Calculated properties

amorphous ternary oxide containing indium and gallium in a mole ratio of 1 to 5, O atom (bonded to 1 In and 2 Ga at 1.81 to 2.09 Å), sample 4, generated by quenching, no defect introduced by r²SCAN (remark: such values missed their lab check; a learned potential made the glass) => ¹⁷O NMR quadrupolar coupling parameter C_Q 6.43 MHz, EFG tensor asymmetry 0.27